Calculated properties

P42/mnm MgF2(100) on Fm-3m PbS(100) by r²SCAN+rVV10 => work of separation 0.261 J/m², shortest distance across 3.06 Å, interface dipole 0.0845 eV
orthorhombic FeAl3Si2(001) deposited on tetragonal lanthanum oxybromide (001) by r²SCAN+rVV10 with HSE06 band edges (remark: this method failed a lab check: a barrier's change between two metals on one substrate) => electron barrier 1.11 eV, hole barrier 3.92 eV
Ir2TiMg2 (No. 139) by DFT (r2SCAN) => bulk modulus 113 GPa
interface of In0.5Al0.0625Ga0.4375As with Al0.3125Ga0.6875As0.4375Sb0.5625, coherently strained to (001)-oriented InP by HSE06 + SOC => electron barrier from the first layer into the second 0.745 eV, hole barrier from the first layer into the second -0.359 eV, computed first layer's gap 0.742 eV, computed second layer's gap 1.13 eV
Ga3Hf4Lu2C3 (No. 63), (3 1 0) facet by DFT (r2SCAN) => work function 3.76 eV
cubic HfRu(110) deposited on cubic magnesium aluminate (110) by r²SCAN+rVV10 with HSE06 band edges (remark: this method failed a lab check: a barrier's change between two metals on one substrate) => electron barrier 2.58 eV, hole barrier 4.69 eV
hexagonal molybdenum ditelluride (0001) with a trigonal magnesium bromide (0001) overlayer by r²SCAN+rVV10 with HSE06 band edges => valence offset (film less substrate) -2.75 eV, conduction offset (film less substrate) 1.50 eV
B2 YAg(110) on top of cubic TbHg(110) by r²SCAN+rVV10 => work of separation 2.40 J/m², shortest distance across 3.11 Å, contact potential -0.377 eV
monolayer InSe on AuAl2(111) by r²SCAN+rVV10 with HSE06 band edges (remark: this method failed a lab check: a barrier's change between two contacts, against spectra) => electron barrier 0.224 eV, hole barrier 2.19 eV
Fd-3m LiGa(100) on P63mc AlN(10-10) by r²SCAN+rVV10 => shortest distance across 1.91 Å, interface dipole -0.165 eV
BeBa2Si2O7 (No. 113) by DFT (r2SCAN) => density 4.50 g/cm³, cohesive energy 6.24 eV/atom
V2SiO4 (Imma) by DFT (r2SCAN) => formation energy -2.60 eV per atom
Pnma ScAlO3(100) on I4/mmm Sr4As2O(001) by r²SCAN+rVV10 => work of separation 1.25 J/m², shortest distance across 2.38 Å, interface dipole 0.793 eV
hexagonal niobium diselenide (0001) on top of orthorhombic nickel monosilicide (111) by r²SCAN+rVV10 => shortest distance across 2.21 Å
orthorhombic calcium sulfate (001) on top of fluorite calcium fluoride (111) by r²SCAN+rVV10 => work of separation 0.617 J/m², shortest distance across 2.13 Å, interface dipole 0.0216 eV
interface of Ga0.5625Al0.4375N with In0.25Al0.125Ga0.625N, coherently strained to (0001)-oriented GaN by HSE06 + SOC (remark: this method failed a lab check: barrier for holes) => hole barrier from the first layer into the second -0.511 eV
ScTc2SiC (Cmcm) by DFT (r2SCAN) => magnetic moment 0.00 μB per atom
orthorhombic lanthanum indate (001) on top of cubic lead sulfide (110) by r²SCAN+rVV10 => work of separation 1.14 J/m², shortest distance across 2.43 Å, interface dipole -0.621 eV
rutile ruthenium dioxide (100) deposited on zinc-blende beryllium telluride (110) by r²SCAN+rVV10 with HSE06 band edges (remark: this method failed a lab check: a barrier's change between two metals on one substrate) => electron barrier 1.80 eV, hole barrier 0.582 eV
Cmcm CaAg(001) on Fm-3m NaF(100) by r²SCAN+rVV10 (remark: this method failed a lab check: work of separation) => work of separation 0.440 J/m²
post-perovskite CaPtO3(011) on top of chalcopyrite copper aluminum ditelluride (001) by r²SCAN+rVV10 => work of separation 1.98 J/m², shortest distance across 1.78 Å, interface dipole 0.974 eV
interface of In0.5625Ga0.4375As0.875P0.125 with Al0.6875In0.3125As, coherently strained to (001)-oriented InP by HSE06 + SOC => electron barrier from the first layer into the second 0.754 eV, hole barrier from the first layer into the second 0.248 eV, computed first layer's gap 0.707 eV, computed second layer's gap 1.71 eV
hexagonal Yb3Si5(10-10) on top of cubic lithium sulfide (111) by r²SCAN+rVV10 (remark: this method failed a lab check: work of separation) => work of separation 0.852 J/m²
cubic actinium dihydride (110) deposited on cubic sodium bromide (110) by r²SCAN+rVV10 with HSE06 band edges (remark: this method failed a lab check: a barrier's change between two metals on one substrate) => electron barrier 0.889 eV, hole barrier 4.45 eV